First-principles data

| Compound | Symmetry | Method | Result |
|---|---|---|---|
| Fe5 O13 P3 | P2$_1$/m | r2SCAN+U | electron density-of-states effective mass 22 m₀; effective conduction band density of states (300 K) 2.6e+21 cm^-3; energy difference from the first conduction band to the next with the same spin 0.01 eV; density-of-states mass m$_d$* for holes 19 m₀; VB effective density of states at 300 K 2.1e+21 cm^-3; valence-band separation E$_{v1}$ − E$_{v2}$ within the VBM spin channel 0.01 eV |
| MgAgGa4 | F-43m | r²SCAN | Ga–Ga nearest-neighbor distance 2.69 angstrom; shortest Ag–Ga bond length 3.16 angstrom; shortest Mg–Ga bond length 3.16 angstrom |
| Ge1 Ni8 Pt2 | C2/m | r²SCAN | total magnetic moment per atom 0.45 μ_B/atom |
| F1 La1 O4 W1 | C2/m | r²SCAN | Pugh ratio (K/G) 3.77; speed of sound (longitudinal) 4.13 km/s; transverse wave speed c$_T$ 1.83 km/s; mean sound velocity v$_m$ 2.06 km/s; Debye characteristic temperature 231 K; minimum lattice thermal conductivity 0.61 W/m·K |
| Tl2TiGe3O9 | P63/m | r²SCAN | VB1–VB2 splitting 0.01 eV |
| NaGd(SeO4)2 | P-1 | r²SCAN | energy above the hull (EAH) 0.0 meV/atom; cohesive energy per atom 4.39 eV/atom; mass density 4.76 g/cc |
| La3 N2 S1 | P-3m1 | r²SCAN | ε$_2$ at 0.5 eV excluding the intraband (Drude) term 5.4; ε$_2$ at 0.75 eV excluding the intraband (Drude) term 26; ε$_2$ at 1 eV excluding the intraband (Drude) term 7.0; ε$_2$ at 1.25 eV excluding the intraband (Drude) term 2.7; ε$_2$ at 1.5 eV excluding the intraband (Drude) term 1.5; ε$_2$ at 2 eV excluding the intraband (Drude) term 0.47 |
| In2 Pd4 Sr3 | C2/m | r²SCAN | ε$_2$ at 3 eV excluding the intraband (Drude) term 5.7; ε$_2$ at 5 eV excluding the intraband (Drude) term 3.7 |